ordered PdTeSe0.5S0.5, Br at the Se position (Br_Se) in a sheet, 1 in 4
functional: r²SCAN+D3(BJ)
remark: doubtful
work function: 6.13 eV

TiCrAs (space group P-62m), (10-10) surface, 17.0 Å film
functional: r2SCAN meta-GGA
remark: doubtful
work function: 4.06 eV